Simulation summary

potassium sodium silver carbide (K2NaAg3C6) (C2/m) / GGA-PBEsol / average volume per atom: 21.8 Å^3/atom
Co7Cu intermetallic (Fm-3m) / GGA-PBEsol / average volume per atom: 10.5 Å^3/atom
lithium tin sulfide (Li4SnS4) (I-42m) / PET-OMAD-S (machine-learned potential) / average volume per atom: 20.9 Å^3/atom
ScSbSeTe2 (R3m) / SCAN+rVV10 / average volume per atom: 29.0 Å^3/atom
SeTe2Zn3 (Cc) / GGA-PBEsol / average volume per atom: 26.0 Å^3/atom
AsS2 (C2/m), uniaxial strain ε = +2% along [010] / optPBE-vdW / average volume per atom: 24.6 Å^3/atom
Zr3Co2Ga3 intermetallic (P-62m) / GGA-PBEsol / average volume per atom: 16.3 Å^3/atom
Mg4CuGa intermetallic (I422), at p = 4 GPa / r²SCAN / average volume per atom: 17.7 Å^3/atom
TiNbPd8 intermetallic (P4/m), at p = 4 GPa / HISS / average volume per atom: 14.7 Å^3/atom
Pb6SSe4Te (P3m1), under biaxial strain of +1.2% in the (0001) plane / GFN1-xTB (tight binding) / average volume per atom: 26.4 Å^3/atom
calcium zirconium nitride (CaZr4N5) (I4/m) / PET-OMat-S (machine-learned potential) / average volume per atom: 12.5 Å^3/atom
Ge2NiPtSi2Zr4 (Cm) / PET-OMat-S (machine-learned potential) / average volume per atom: 17.1 Å^3/atom
As2Ga3In2Sb3 (R3m) / r²SCAN / average volume per atom: 28.8 Å^3/atom
InN2SiTi4 (P-6m2) / PET-MAD-S 1.6 (machine-learned potential) / average volume per atom: 13.4 Å^3/atom
Y3Ir2AgIn3 (P-62m) / revTPSS / average volume per atom: 21.3 Å^3/atom
barium lead tantalum oxide (BaPbTa2O6) (P4/mmm), under biaxial strain of -1% in the (001) plane / r²SCAN / average volume per atom: 13.4 Å^3/atom